crystal, symmetry, system, method, remark, result
B2 HfOs, -, +2% biaxial (111) strain at constant perpendicular cell length, MACE-MPA-0 (machine-learned potential), without LO-TO splitting, ω_max(Γ) 128 cm^-1
NiPtSi₂Sm, I4mm, -, MACE-MPA-0 (machine-learned potential), -, lowest q = 0 optical phonon frequency ν_opt (minus sign if imaginary) 96.97 cm^-1
ordered Zr₀.₅Ti₀.₅N, R3̄m, -, SevenNet-0 (machine-learned potential), -, volume 11.0 Å^3/atom
S₈Sn₃Ti, R3̄m, fixed ZrSn₃S₈ cell, DFT (PBE), -, calculated smallest valence-to-conduction band gap at the same k-point 0.512 eV
ordered MnP₀.₅As₀.₅, Pmn2₁, -, MACE-MPA-0 (machine-learned potential), -, Hill shear modulus 97.83 GPa; isotropic Young's modulus in the Voigt–Reuss–Hill (VRH) scheme 228.5 GPa
GeO₂PbS₂, Cmmm, -, MACE-MPA-0 (machine-learned potential), -, volume 17.5 Å^3/atom
cubic Cl₃CsHg, Pm3̄m, -1.5% uniaxial deformation along [110], MACE-MPA-0 (machine-learned potential), -, lowest q = 0 optical phonon frequency ν_opt (minus sign if imaginary) 35.25 cm^-1
ordered W₀.₅Mo₀.₅S₂, P6̄m2, -, DFT-LDA, -, volume 17.0 Å^3/atom
ordered Ge₀.₅Sn₀.₅SSe, -, "two-dimensional (2D) nanosheet, +1.2% uniaxial strain along the shortest lattice vector", HSEsol, -, CBM depth below vacuum 5.51 eV
cubic perovskite rubidium lead trichloride, Pm3̄m, at p = 1 GPa, DFT (PBE), -, harmonic average of the effective mass of holes over crystal directions 0.189 m_e
delta-TiH2, Fm-3m, -, DFT (PBE), -, electronic DOS in a window of about ±0.2 eV centered on the Fermi energy 0.584 states/eV per atom; average Fermi velocity 1.895 10⁵ m/s
S₈Sn₃Zr, R3̄m, -1% uniaxial deformation along [0001], DFT (PBE), -, lattice constant a 7.479 Å; lattice parameter c 18.05 Å; mass per unit volume 4.010 g/cm³; mean NN distance 2.596 Å; minimum first-shell coordination distance d_min of S 2.594 Å; maximum distance from S to its first-shell neighbors 2.604 Å
ordered LiTa₀.₅Nb₀.₅O₃, R3, biaxially strained by -2% in the (0001) plane, SevenNet-0 (machine-learned potential), -, volume 10.7 Å^3/atom
WPBr, P-6m2, -, MACE-MPA-0 (machine-learned potential), doubtful: it includes the strain energy of another functional's geometry, formation energy per atom 0.15 eV/atom
Bi2SbS3, P-3m1, at 1 GPa, PET-OMat-S (machine-learned potential), -, volume 24.2 Å^3/atom
ordered Sn₀.₂₅Ge₀.₇₅Se, Pm, -, rev-vdW-DF2, -, volume 24.5 Å^3/atom